We ran r²SCAN on V2Ni2Ga in Cmmm and found that its volume is 12.3 A^3/atom.

When Tb2FeC4 in Ibam is calculated with r²SCAN, the volume is 13.0 A^3/atom.

We ran r²SCAN on YMg₂Zn₂ intermetallic in I4/mmm and found that its unscreened Drude ħω_p is 6.23 eV, its minimum principal-axis bare plasma energy ħω_p,min is 5.55 eV, its lowest volume plasmon energy E_p is 12.22 eV, its −Re(ε)/Im(ε) at a wavelength of 633 nm is 0.85, its percentage of solar radiation absorbed by an opaque slab is 31 % and its T_lum (film thickness 10 nm) is 34 %.

We ran r²SCAN on HfZr2N in Immm and found that its resistivity × MFP, worst axis is 29.2 ×10⁻¹⁶ Ω m².

When Ba2Ca4Bi3F2 in I4/mmm is calculated with r2SCAN+rVV10, the per-atom electron population of the occupied F(2p) states is 5.8 and the barycentre of the filled part of the F 2p band referenced to the Fermi energy is -8.41 eV.

We ran r²SCAN on WNi₄Pd₃ intermetallic in I4/mmm and found that its C_abs/V of a small sphere in water (400–700 nm) is 10 μm²/μm³ and its C_abs/V of a small sphere in water (700–1350 nm) is 2.8 μm²/μm³.

When iron rhodium fluoride (FeRhF₆) in R3̄ is calculated with r2SCAN+U, the opposite-spin valence band edge below the VBM is 0.01 eV and the spin splitting between the conduction band edges is 0.98 eV.

We ran r²SCAN on Sr₃Au₈Ga₃ intermetallic in C2/m and found that its first-neighbor distance r(Au–Ga) is 2.55 Å and its first-neighbor distance r(Sr–Au) is 3.08 Å.

We ran r²SCAN on francium nickel hydride (Fr₂NiH₄) in P4₂/mnm and found that its E_g (r2SCAN, no SOC) is 2.00 eV.

We ran r²SCAN on hafnium iron germanide (HfFeGe) in P6̄2m and found that its average Bader volume of Hf is 13.8 Å3, its average Bader volume of Fe is 14.0 Å3 and its average Bader volume of Ge is 18.9 Å3.

We ran r²SCAN on Cu4P in I-42m and found that its principal component of the electric field gradient at the copper site is -3.10 ×10²¹ V/m², its Cu-site field-gradient asymmetry parameter is 0.21, its modulus of the copper nuclear quadrupole coupling e²Qq/h is 16.5 MHz, its highest nuclear quadrupole resonance frequency of copper is 8.30 MHz, its principal component of the electric field gradient at the phosphorus site is 2.18 ×10²¹ V/m² and its P-site field-gradient asymmetry parameter is 0.00.

When TiTaNbRh intermetallic in P4mm is calculated with r²SCAN, the average Bader volume of Ti is 11.0 Å3, the average Bader volume of Ta is 16.3 Å3, the average Bader volume of Nb is 18.1 Å3 and the average Bader volume of Rh is 20.4 Å3.

We ran r²SCAN on La₃ZnGa intermetallic in Cmcm and found that its Fermi-level density of states is 0.69 per eV per atom.

We ran r²SCAN on Sr₂AgAl₇ intermetallic in P4mm and found that its real dielectric function ε_1(633 nm) is -1.5 and its imaginary part of the dielectric function at 633 nm is 30.

We ran r²SCAN on Cs3 H3 O8 P2 in Cm and found that its hole mass along the a-axis is 16 m_e and its hole eff. mass (b direction) is 21 m_e.

We ran r²SCAN on Ca1 O8 Pu1 Se2 in P1̄ and found that its first-neighbor distance r(Se–O) is 1.67 Å, its first-neighbor distance r(Pu–O) is 1.75 Å and its first-neighbor distance r(Ca–O) is 2.33 Å.